First-principles data

CsKSnF6 (P3m1); DFT (PBEsol) (remark: doubtful: the cell and its end members may not have kept one structure); ΔH_mix relative to K2SnF6 (P-3m1) and Cs2SnF6 (P-3m1) 13.10 meV per atom